Q: What does r2SCAN+rVV10 give for a freestanding sheet of TaMoSe4 in Cm, no. 8 (N = 2 layers)?
A: The electronic density of states near the Fermi level (within about 0.2 eV) is 0.522 states/eV per atom.